DFT results

At the r2SCAN+rVV10 on rescaled r2SCAN geometries level, one B atom captured by the C monovacancy in NbC (Fm-3m, cubic) (B coordinated by 6 Nb) (remark: not checked against measurements) shows a binding energy of interstitial B to the vacancy (positive if they attract, without zero-point energy) of 3.36 eV and a binding energy of interstitial B to the vacancy (positive if they attract, with zero-point energy from r2SCAN) of 3.37 eV. At the PBEsol on rescaled r2SCAN geometries level, one B atom captured by the O monovacancy in IrO2 (P4_2/mnm, tetragonal) (B adjacent to 3 O, with Ir of the host shifted off the regular lattice sites) (remark: not checked against measurements) shows a binding energy of interstitial B to the vacancy (positive if they attract, without zero-point energy) of 0.95 eV and a binding energy of interstitial B to the vacancy (positive if they attract, with zero-point energy from r2SCAN) of 0.97 eV.